formula; space group; case; theory; remark; result
Ti; P6_3/mmc; Rh substituting for Ti at the I2 intrinsic stacking fault on (0001); DFT-r2SCAN; this method probably overstates the magnetism; μ(Rh) at the nearest site to the fault plane 0.01 Bohr magnetons
an extra Rh atom in amorphous Ti37Al27C36; -; relaxed from the largest voids, mean over sites; DFT-r2SCAN; a learned potential made the glass; "local moment on the Rh atom at its resting site 0.0 Bohr magnetons; shortest interatomic distance from Rh after relaxation 2.16 Å"